DFT results

Within r2SCAN meta-GGA, CsCl-type CdCa is found to have a cell volume per atom of 28 A^3/atom. Tl2MnU2Se6 (C2/m) was studied in r2SCAN+rVV10, where its orbital-resolved DOS at E_F for Tl 6s (eV⁻¹ per Tl atom) equals 0.003, its orbital-resolved DOS at E_F for Tl 6p (eV⁻¹ per Tl atom) equals 0.012, its orbital-resolved DOS at E_F for Mn 3d (eV⁻¹ per Mn atom) equals 0.011, its orbital-resolved DOS at E_F for U 6d (eV⁻¹ per U atom) equals 0.060, its orbital-resolved DOS at E_F for U 5f (eV⁻¹ per U atom) equals 0.91 and its orbital-resolved DOS at E_F for Se 4p (eV⁻¹ per Se atom) equals 0.043. FeNaGe2O6 pyroxene was studied in r2SCAN+U, where its calculated minimum direct band gap equals 3.07 eV. Within r2SCAN meta-GGA, BaRh2SnP (I4mm) is found to have a number of electrons in occupied 5p states per Ba atom of 6.0, an E_F-referenced center of mass of the occupied Ba 5p partial DOS of -14.34 eV, a number of electrons in occupied 4d states per Rh atom of 8.4, an E_F-referenced center of mass of the occupied Rh 4d partial DOS of -3.21 eV, a number of electrons in occupied 5s states per Sn atom of 1.6 and an E_F-referenced center of mass of the occupied Sn 5s partial DOS of -7.75 eV. LaPd4Ga2Al (R-3m) was studied in r2SCAN meta-GGA (remark: metallic, and in good metals electrons carry most of the heat), where its B/G equals 2.93, its longitudinal wave velocity equals 4.39 km/s, its transverse sound velocity equals 2.12 km/s, its mean sound velocity v_m equals 2.39 km/s, its Debye characteristic temperature equals 273 K and its glass limit of κ_lat equals 0.71 W/m·K. Na3PS3 (P213) was studied in r2SCAN shifted to the HSE06 gap, where its lowest photon energy with direct absorption coefficient α_dir ≥ 10 μm⁻¹ equals 3.60 eV, its α_direct at λ = 589 nm equals 0.00 per μm and its theoretical maximum power conversion efficiency of a 0.5 μm thick solar cell from direct absorption equals 0.9 %. Within HSE06 hybrid DFT, ordered ZnTe0.5Se0.5 (R3m) is found to have a calculated band gap of 1.6 eV. In experiments on ZnTe0.5Se0.5 (alloy, F-43m), the band gap is 2.12 eV. Within r2SCAN meta-GGA, Nb2Co3Pt2 intermetallic (C2/m) is found to have a cell volume per atom of 14 A^3/atom. Within r2SCAN meta-GGA, Rh7Ga3 (C2/m) is found to have a plasma frequency of 3.50 eV, an RMS Fermi velocity of 3.22 ×10⁵ m/s, a figure of merit ρ_0λ of 14.1 ×10⁻¹⁶ Ω m², a lowest plasma frequency ω_p of 2.35 eV, a highest plasma frequency ω_p in any direction of 4.49 eV and a ρ_0λ along the best axis of 9.20 ×10⁻¹⁶ Ω m². half-Heusler RhScTe was studied in r2SCAN meta-GGA, where its r2SCAN gap without SOC equals 0.84 eV. Within r2SCAN meta-GGA, La2PtZn3Ga4 intermetallic (P-4m2) is found to have a cell volume per atom of 20 A^3/atom. Within r2SCAN meta-GGA, the zirconium zinc selenide Zr3Zn4Se (I4/mcm) is found to have an orbital-resolved DOS at E_F for Zr 4d (eV⁻¹ per Zr atom) of 1.25, an orbital-resolved DOS at E_F for Zn 3d (eV⁻¹ per Zn atom) of 0.022 and an orbital-resolved DOS at E_F for Se 4p (eV⁻¹ per Se atom) of 0.063.